[PBE] AsGa3P2 in I-4m2, tetragonal (remark: doubtful: it includes the strain energy of another functional's geometry): ΔE_f = -0.37 eV atom⁻¹
[PBEsol] In2Na3S6Sc in C2/m, monoclinic: ΔE_f = -1.18 eV atom⁻¹
[PET-OMAD-S (machine-learned potential)] B6Ti2Zr in R-3m, rhombohedral: ΔE_f = -1.08 eV atom⁻¹
[rSCAN] B6MoTa2 in R-3m, rhombohedral: ΔE_f = -0.54 eV atom⁻¹
[LDA] chalcopyrite LiInTe2 in I-42d: ΔE_f = -0.59 eV atom⁻¹
[PBEsol] Au2RhSc3 in P-3m1, trigonal: ΔE_f = -0.84 eV atom⁻¹
[PBE] W7Ti in P-4m2: ΔE_f = 0.05 eV atom⁻¹
[PBEsol] Al2CuNi in P4/mmm, tetragonal: ΔE_f = -0.47 eV atom⁻¹
[PBEsol] B6MgY2 in R-3m, rhombohedral: ΔE_f = -0.43 eV atom⁻¹
[r2SCAN] chromatite (calcium chromate(VI)) (remark: doubtful: it includes the strain energy of another functional's geometry): ΔE_f = -2.47 eV atom⁻¹ [lab value: formation enthalpy = -1379.1 kJ/mol, or -2.3822 eV/atom (single crystal, 298 K)]
[r2SCAN] N3Nb2Ta in P-6m2, hexagonal: ΔE_f = -1.34 eV atom⁻¹
[LDA] PbMgSeTe in R3m: ΔE_f = -0.71 eV atom⁻¹
[PBEsol] Al2NP in P3m1, trigonal: ΔE_f = -0.71 eV atom⁻¹
[PET-MAD-S 1.6 (machine-learned potential)] AgGaRuTi in I-4m2, tetragonal: ΔE_f = -0.24 eV atom⁻¹
[PW91] MoVC2 in P-3m1 (remark: doubtful: it includes the strain energy of another functional's geometry): ΔE_f = -0.14 eV atom⁻¹
[r2SCAN] NbSi2Zr in R-3m, rhombohedral: ΔE_f = -0.50 eV atom⁻¹
[PBE] CN2V2W in P3m1, trigonal: ΔE_f = -0.75 eV atom⁻¹
[PET-MAD-S 1.6 (machine-learned potential)] ordered Hf0.25Ti0.75C in P4/mmm, tetragonal: ΔE_f = -1.03 eV atom⁻¹
[PBEsol] ScAg2Mg in Fm-3m: ΔE_f = -0.30 eV atom⁻¹
[PET-OMat-S (machine-learned potential)] antifluorite dilithium selenide in Fm-3m, cubic: ΔE_f = -1.27 eV atom⁻¹ [lab value: formation enthalpy = -419.2 kJ/mol, or -1.4482 eV/atom (298.15 K)]
[PBEsol] half-Heusler LuPdSb: ΔE_f = -1.08 eV atom⁻¹
[MACE-MPA-0 (machine-learned potential)] AgMo in Pmma, orthorhombic: ΔE_f = 0.47 eV atom⁻¹
[revPBE] AgAl3Co in P3m1, trigonal (remark: doubtful: it includes the strain energy of another functional's geometry): ΔE_f = -0.23 eV atom⁻¹
[PET-OMAD-S (machine-learned potential)] AsHgK in P6_3/mmc, hexagonal: ΔE_f = -0.36 eV atom⁻¹
[PBEsol] NRuZr in P4/nmm, tetragonal: ΔE_f = 0.00 eV atom⁻¹
[PBE] CN3Zr4 in Pm-3m, cubic (remark: doubtful: it includes the strain energy of another functional's geometry): ΔE_f = -1.74 eV atom⁻¹
[PW91] AlC2Ti in R-3m, rhombohedral: ΔE_f = -0.19 eV atom⁻¹
[LDA] Al2InP2Sb in P3m1, trigonal: ΔE_f = -0.28 eV atom⁻¹
[PBEsol] CSiW in I4mm, tetragonal: ΔE_f = 0.40 eV atom⁻¹
[r²SCAN+rVV10] wurtzite indium(III) antimonide, wurtzite starting geometry: ΔE_f = -0.19 eV atom⁻¹ [lab value: InSb (zincblende, F-43m): formation enthalpy = -30.5 kJ/mol (300 K)]
[WC] InAlP2 in P3m1: ΔE_f = -0.37 eV atom⁻¹
[PET-OMAD-S (machine-learned potential)] AgLa3Zn2 in P-3m1, trigonal: ΔE_f = -0.34 eV atom⁻¹